First-principles data

Formula	Space group	System	Theory	Lattice parameter along the a axis [Å]	Lattice constant b [Å]	c lattice constant [Å]	Crystal density [g/cm3]	Average nearest-neighbor distance ⟨d<sub>NN</sub>⟩ [Å]	min. Al–1NN distance [Å]
ordered Sc<sub>0.25</sub>In<sub>0.5</sub>Al<sub>0.25</sub>N	Amm2	pressure: 10 GPa	r²SCAN	3.337	6.788	9.282	5.649	1.971	1.872